Q: What does ωB97M-V//r²SCAN+rVV10 give for the reaction La(tfac)* + Cl* + Htfac(g) → La(tfac)2* + HCl(g) (tfac = trifluoroacetylacetonate) at a top La atom (originally bonded to 8 Cl) on LaCl3(10-10) (1.96 nm² cell) (remark: not checked against measurements)?
A: The reaction energy of the ligand's uptake is -0.44 eV.

Task: estimate the r²SCAN+rVV10 result for the reaction Zr* + F* + Hdmae(g) → Zr(dmae)* + HF(g) (dmae = 2-dimethylaminoethoxide) at a top Zr atom (originally bonded to 6 F; already out on the surface, 6.4 Å from its lattice site) on F-covered monoclinic ZrO2(-111), 18.0 F atoms/nm² (reconstructed surface, 1.33 nm² cell) (remark: not checked against measurements; the surface has many rebuilt forms, and lower ones may exist; the surface is metastable, as it has a lower form).
Answer: reaction energy of the ligand's uptake -1.01 eV

Q: What does RPBE//r²SCAN+rVV10 give for the reaction Sc(NH2)* + F* + NH3(g) → Sc(NH2)2* + HF(g) at a top Sc atom (originally bonded to 5 F) on ScF3(100) at its fivefold site (cell area 1.62 nm²) (remark: not checked against measurements; includes a rearrangement of the surface)?
A: The reaction energy of the ligand's uptake is 1.36 eV.

Task: estimate the rev-vdW-DF2//r²SCAN+rVV10 result for the reaction Zn(hfac)* + F* + Hhfac(g) → Zn(hfac)2* + HF(g) at a top Zn atom (originally bonded to 5 F) on (101) facet of ZnF2 (cell area 1.32 nm²) (remark: not checked against measurements; a state may be metastable).
Answer: reaction energy of the ligand's uptake -0.06 eV